{"compound": "C_2O≡Si• near the interface of SiO₂ on 3C-SiC(001)", "system": "0.8 Å into the 3C-SiC from interface 1, total charge 0, reaction: Si• + H2 → Si-H + H", "method": "HISS", "remark": "one path at one site in one model; may include a change elsewhere in the stack; the products have a lower arrangement; the same calculation in HSE06 missed its lab check", "energy of the reaction-path end point relative to the neutral dangling bond and H₂ at infinite separation [eV]": 1.43}
{"compound": "Si dangling bond (two Si and one O back bonds) near the interface of Al-doped HfO₂/SiO₂/Si(001)", "system": "0.4 Å into the Si from interface 4, the lower (001) face of Si against SiO2, total charge 0, reaction: Si• + H2 → Si-H + H", "method": "RPBE", "remark": "one path at one site in one model; the released atom ends up bonded, not free; an end point may not be fully relaxed; the same calculation in HSE06 missed its lab check", "energy of the reaction-path end point relative to the neutral dangling bond and H₂ at infinite separation [eV]": 0.39}